Computed values

- Na3NdSc2Te6 [C2/m], F on Te's site, site 8j at 0.25 0.18 0.27, in the growth that favours it most: r²SCAN+rVV10 with HSE06 band edges formation energy at the VBM for charge state +1 -0.21 eV, formation energy at the VBM for charge state 0 1.28 eV
- K4Ru2OCl10 [I4/mmm], (001) surface, ending in half a plane of K over Cl: r²SCAN+rVV10 surface relaxation Δz of the outer K atoms (relative to the slab center, outward positive) -0.45 Å
- Ag₂Al₂TeS₃ [#5], Ni incorporated on the Al sublattice, growth conditions most conducive to defect formation: r²SCAN with HSE06 band edges (remark: further charges may be stable) defect formation energy E^f for a mid-gap Fermi level 1.08 eV
- (001) SrVHTeO₆ surface [#14], outermost layer O, subsurface O and Sr, from the bulk band edges: DFT-HSE06 electron affinity χ 3.00 eV
- ScBr₃ [#148]: r²SCAN+rVV10 out-of-plane distance between a layer's outermost nuclei 3.05 Å, relaxation strain of the exfoliated layer 0.3 %, interlayer d-spacing of the bulk 6.24 Å, minimum interlayer atom–atom distance 3.86 Å
- (0001) Zr₅CoSb₃ surface [#193], outermost layer a half layer of Zr₂Co, subsurface Zr₃Sb₃: DFT-r2SCAN magnetization integrated within the sphere around each topmost Co atom 1.23 Bohr magnetons
- WS2 [P63/mmc], Co migration by the interstitial mechanism, bulk 2H, charge 0, unpaired electrons: 1: DFT-HSE06 barrier to migration along the (0 0 1) plane 0.91 eV
- Mg₂NbN₃ [#15], O incorporated on the N sublattice, 4e site, x = 0, y = 0.1, z = 0.25, in the growth limit that most favours the defect: r²SCAN with HSE06 band edges (remark: further charges may be stable) formation energy at the VBM for charge state +1 -0.91 eV, formation energy at the VBM for charge state 0 1.37 eV
- (112̄1) Mg₂MoB₆ surface [#191], outermost layer 3 B, subsurface Mg₂Mo: DFT-r2SCAN surface formation energy 2.19 J m⁻²
- Si, C at a substitutional site complexed with the Cu interstitial: DFT-HSE06 pair binding energy (energy released on pairing) for (C_Si–Cuᵢ)⁺¹ formed from C_Si⁰ + Cuᵢ⁺¹ -0.07 eV
- SbO(PO₄) [#15], (001) surface, outermost layer a half layer of Sb, subsurface O: DFT-r2SCAN surface relaxation Δz of the outer Sb atoms (relative to the slab center, outward positive) -0.05 Å
- wurtzite GaN [P63mc], P on N's site next to interstitial Be: DFT-HSE06 defect magnetic moment μ in the q = +2 state 0 Bohr magnetons